First-principles data

alpha-lithium metaaluminate (R3̄m), Pb_Al, in-plane biaxial strain of +1%, (0001) orientation (pseudocubic {111}), 1-in-13 substitution
functional: MACE-MPA-0 (machine-learned potential)
ΔE_sub: 8.97 eV

LaNb₂O₈Y (C2), Re_Nb (site 2 of 2), 1 out of 4
functional: DFT (r2SCAN)
remark: doubtful: it includes the strain energy of another functional's geometry
ΔE_sub: 5.05 eV